KNbO3 (Amm2), +1% uniaxial strain along [100] / HSE06@PBE / theoretical smallest direct gap: 4.789 eV
Mg4PCl5 (P-62m) / PW91 / theoretical smallest direct gap: 2.700 eV